Calculated properties

Compound  Symmetry  Case  Method  Remark  Result  measured
Nb6Pt3CuNi2  C2/m  at 10 GPa  r2SCAN  -  cell length a 9.638 angstrom; b-axis length 5.423 angstrom; unit-cell edge length c 6.733 angstrom; theoretical density 12.50 g/cm3; avg. NN distance r_NN 2.703 angstrom; d_min(Ni–first shell) 2.698 angstrom  -
La4SnSe2S  I4/mmm  -  HSE06  -  E_form -1.92 eV atom⁻¹  -
MgHgZn3S5  R3m  -  HSE06  -  calculated E_g 2.01 eV  -
Sr2RuGa  R3m  -1.5% biaxial strain in the (0001) plane  r2SCAN  -  ε_⊥ (normal to the (0001) plane) 0.921 %  -
LaTaO4  I4_1/a  +3.6% biaxial strain in the (001) plane, other dimensions held  HSE06  -  calculated E_g^dir 6.351 eV; elastic strain energy 31.75 meV atom⁻¹; average in-plane stress (σ_xx + σ_yy)/2 (tensile > 0) 8.955 GPa  -
MgIn2HfO6  R3  -1.5% uniaxial strain along [11-20]  r2SCAN  -  elastic strain energy 1.746 meV atom⁻¹; uniaxial stress (+ tensile, − compressive) -3.051 GPa  -
B2 VRu  Pm-3m  +3% uniaxial strain along [111]  optB88-vdW  -  calculated E_g 0.00 eV  unstrained VRu (CsCl type, Pm-3m): band gap = 0 eV (a metal, no gap)
Sn3Si7  I-4m2  -  r2SCAN  -  lowest optical-branch frequency at the BZ center (negative for an imaginary mode) 38.49 cm⁻¹  -
Al2Ga2P3As  Fmm2  -  HSE06  -  theoretical density 3.561 g/cm3; avg. NN distance r_NN 2.379 angstrom; cell length a 7.813 angstrom; b-axis length 7.814 angstrom; unit-cell edge length c 11.04 angstrom; average bond length from Al to its 4 closest atoms 2.389 angstrom  -
Hf3CuAl3Si2  P-62m  -  PBEsol  without LO-TO splitting  ω_max(Γ) 380 cm⁻¹  -
YNi4Si  Cmmm  -  PET-OMat-S (machine-learned potential)  -  lowest optical-branch frequency at the BZ center (negative for an imaginary mode) 109.3 cm⁻¹  -
K2HgSiSSe3  Cm  -  HSE06  without LO-TO splitting  ω_max(Γ) 501 cm⁻¹  -